Within r2SCAN+rVV10, Pd substituting for Au (site 2 of 3) in Y2Au4ZnGa3 in C222 (1 in 12) is found to have a substitution energy of -0.5 eV. Sn_{Mg} in Mg6Si2N in Fm-3m (1-in-48 replacement) was studied in optPBE-vdW (remark: doubtful: it includes the strain energy of another functional's geometry), where its substitution energy equals 1.1 eV. Na substituting for Mg in Mg2ZrO4 in I41/amd (1 in 8) was studied in r²SCAN, where its substitution energy equals 4.9 eV. Within PBEsol, Sr_{Mg} (4-fold site) in Mg3Nb6O11 in P-3m1 (1-in-6 replacement) is found to have a substitution energy of 0.4 eV. Within SOGGA, Cl_{O} in Nb2O2F3 in C2/c (1-in-8 replacement) (remark: doubtful: it includes the strain energy of another functional's geometry) is found to have a substitution energy of 3.7 eV. Within LDA, Rh_{Si} in zircon (ZrSiO4) (1-in-6 replacement) (remark: doubtful: it includes the strain energy of another functional's geometry) is found to have a substitution energy of 9.6 eV. Cl_{F} in RbF2 in I4/mmm (1-in-16 replacement) was studied in HSE06, where its substitution energy equals -1.1 eV. Within r²SCAN, Sc substituting for Ta in Ta2Nb2Ru in I4/mmm (1 in 10) is found to have a substitution energy of 0.1 eV. Within HSE06, Ge_{V} (12-fold site) in V3B2 in P4/mbm (1-in-18 replacement) is found to have a substitution energy of 1.4 eV. Within MACE-MPA-0 (machine-learned potential), S_{Se} (site 1 of 4) in Zn3Ga2Se6 in R3 (1-in-18 replacement) is found to have a substitution energy of -0.2 eV. Fe_{V} in TiV2Si6 in C222 (1-in-8 replacement) was studied in MACE-MPA-0 (machine-learned potential), where its substitution energy equals 1.2 eV. In_{Zn} in Cr4ZnC2P in P-6m2 (1-in-4 replacement) was studied in HSE06 (remark: doubtful: it includes the strain energy of another functional's geometry), where its substitution energy equals -8.7 eV. As_{Se} (3-fold site) in Bi2Se3O10 in C2/c (1-in-6 replacement) was studied in r2SCAN+D3(BJ)-ATM, where its substitution energy equals -0.2 eV. Pb_{In} (10-fold site) in NiIn5 in I4/mcm (1-in-20 replacement) was studied in LDA (remark: doubtful: it includes the strain energy of another functional's geometry), where its substitution energy equals 0.6 eV. Se_{As} (site 6 of 6) in GaAlBAs3 in Pm (1-in-24 replacement) was studied in LDA (remark: doubtful: it includes the strain energy of another functional's geometry), where its substitution energy equals 0.7 eV. As_{O} (4-fold site) in güggenite (MgCu2O3) (1-in-24 replacement) was studied in r²SCAN, where its substitution energy equals 5.8 eV. Within PBEsol, Ti_{Y} in YZrN2 in P4/mmm (1-in-8 replacement) is found to have a substitution energy of 0.3 eV. Sb_{Se} in Th2N2Se in P-3m1 (1-in-6 replacement) was studied in PET-OMat-S (machine-learned potential), where its substitution energy equals 3.2 eV. Sb_{Se} (site 3 of 4) in Li2ZnGeSe4 in Pc (1-in-16 replacement) was studied in r2SCAN+rVV10, where its substitution energy equals 2.4 eV. Cl substituting for O (site 2 of 3) in alpha-BaZrP2O8 in C2/m (1 in 32) was studied in r2SCAN+rVV10, where its substitution energy equals 4.5 eV. Within r²SCAN, Li_{Co} in D019 WCo3 in P6_3/mmc (1-in-18 replacement) is found to have a substitution energy of 1.2 eV. S_{Se} in 1T-VSe2 in P-3m1 (1-in-18 replacement) was studied in LDA (remark: doubtful: it includes the strain energy of another functional's geometry), where its substitution energy equals -0.5 eV. Sb_{Se} in Ni3Se4O10Cl2 in C2/m (1-in-8 replacement) was studied in r2SCAN+rVV10 (remark: not the ground state; doubtful: it includes the strain energy of another functional's geometry), where its substitution energy equals -0.3 eV. Within HSE06, Sb_{Sn} in K2PbSn2Se4 in C2/m (1-in-12 replacement) (remark: doubtful: it includes the strain energy of another functional's geometry) is found to have a substitution energy of 1.2 eV.